First-principles data

Compound	Symmetry	Theory	Hole conductivity effective mass m*c (p = 10²⁰ cm⁻³, T = 600 K) [m₀]	S (p-type, 10²⁰ cm⁻³, 600 K, constant τ) [μV K⁻¹]	Ratio of the maximum n-type power factor along the best axis to the worst-axis power factor at the same carrier concentration and 600 K	p-type PF_best/PF_worst at 600 K and the optimal doping for the best axis	Fermi surface complexity factor at 600 K for an electron concentration of 10²⁰ cm⁻³	p-type Nv*K* at 600 K and a carrier density of 10²⁰ cm⁻³
CuLuTe₂	#160	Boltzmann transport at a constant relaxation time (r2SCAN's bands fitted to HSE06's, with spin-orbit coupling)	0.38	124	2.6	1.3	5.0	1.5